DFT results

When the initial uptake of HfCl4 with no inhibitor on bare Cu(111) versus α-cristobalite SiO2(101) with 4.9 NH2 per nm² (gas-phase precursor at a pressure of 10 Pa) is calculated with transition-state theory on rev-vdW-DF2//r²SCAN+rVV10 (no better than guessing on published processes) (remark: this method missed its lab check on sticking probabilities; first steps on ideal surfaces, not a film's selectivity; the limits are for a further step that takes 1 s or no time; the slab has a lower form; this approach missed its lab check on selectivity; uptake on aminated cristobalite may be too high), the lower limit of log10 of the uptake rate on Cu(111) over that on aminated cristobalite (150 °C) is -8.8, the lower limit of log10 of the uptake rate on Cu(111) over that on aminated cristobalite (250 °C) is -7.1, the lower limit of log10 of the uptake rate on Cu(111) over that on aminated cristobalite (350 °C) is -7.6, the upper limit of log10 of the uptake rate on Cu(111) over that on aminated cristobalite (150 °C) is 2.4, the upper limit of log10 of the uptake rate on Cu(111) over that on aminated cristobalite (250 °C) is 3 and the upper limit of log10 of the uptake rate on Cu(111) over that on aminated cristobalite (350 °C) is 3.4.